Computed values

## vacancy-ordered double perovskite cesium hexabromopalladate(IV) [Fm-3m]
DFT-HSE06 results
theoretical band gap: 1.5 eV
measured: band gap 1.6 eV (vacancy-ordered perovskite, direct)

## LiOH·H2O [C2/m]
DFT-HSE06 results
theoretical band gap: 6.7 eV

## Sr2BiInO6 [R-3]
DFT-HSE06 results
theoretical band gap: 2.1 eV

## marcasite ruthenium diphosphide
DFT-HSE06 results
theoretical band gap: 1.1 eV
measured: optical gap 0.8 eV (single crystal, 298 K, contains 0.85 wt% Sn from flux, optical absorption edge)

## MoSi2N4 [P6_3/mmc]
DFT-HSE06 results
theoretical band gap: 2.2 eV
measured: MoSi2N4 (P-6m2): band gap 1.94 eV (film, 2D layer grown by CVD)

## Ba3Zn6Si4TeO20 [C2/m]
DFT-HSE06 results
theoretical band gap: 4.7 eV
measured: Ba3Zn6Si4TeO20 (monoclinic): band gap 4.4 eV

## lead(II) oxide [P6_3mc]
DFT-HSE06 results
theoretical band gap: 2.2 eV
measured: PbO (litharge (α, tetragonal), P4/nmm): band gap 1.9 eV

## ZnBe2O3 [Cc]
DFT-HSE06 results
theoretical band gap: 5.5 eV

## Cu4AuSc5O10 [R-3m]
DFT-HSE06 results
theoretical band gap: 3.2 eV

## calcium antimonide [Pnma]
DFT-HSE06 results
theoretical band gap: 1.3 eV

## antiperovskite Y3SnC
r2SCAN+rVV10 results
theoretical band gap: 0.0 eV

## AlHF2 [P-1]
DFT-r2SCAN results
theoretical band gap: 5.4 eV

## NaMgGeSe3 [P-31m]
DFT-HSE06 results
theoretical band gap: 2.9 eV

## BiScO3 [R-3]
DFT-HSE06 results
theoretical band gap: 4.0 eV

## HAsO2 [Iba2]
DD-r2SCANH with spin-orbit coupling results
theoretical band gap: 6.5 eV

## tetragonal lead titanate
DFT-HSE06 results
theoretical band gap: 3.0 eV

## actinium oxide [P-3m1]
GW (G₀W₀@r2SCAN) results
theoretical band gap: 5.2 eV

## Cs3ScICl5 [C2/c]
DFT-HSE06 results
theoretical band gap: 4.4 eV

## SrSnSe2 [Pmn2_1]
DFT-HSE06 results
theoretical band gap: 1.0 eV

## orthorhombic perovskite scandium aluminate
DD-r2SCANH results
theoretical band gap: 7.7 eV

## Te4O9 [R-3]
r2SCAN+D4 results
theoretical band gap: 2.9 eV

## rock-salt calcium selenide [Fm-3m]
r2SCAN+rVV10 results
theoretical band gap: 2.5 eV
measured: band gap 3.85 eV (NaCl type, single crystal, 2 K, indirect, X conduction band to Γ valence band)

## YAu [Cmcm], treated as non-magnetic
r2SCAN+rVV10 results
theoretical band gap: 0.0 eV

## wurtzite ZnO [P63mc]
DFT-HSE06 results
theoretical band gap: 2.5 eV
measured: band gap 3.44 eV (0 K)